First-principles data

compound  space group  method  result
tetragonal TiNb4C4  No. 87  HSE03  near-Fermi-level density of states (DOS, window half-width ≈ 0.2 eV) 0.385 states/eV per atom
ZrRuCoGa  F-43m  LDA  near-Fermi-level density of states (DOS, window half-width ≈ 0.2 eV) 0.147 states/eV per atom; mean carrier speed at the Fermi energy 3.410 10⁵ m/s
beta-O  R-3m  MS1  total magnetic moment per atom 1.00 μB/atom
CsYCdCl6  P312  PET-OMAD-S (machine-learned potential)  bulk modulus K 13 GPa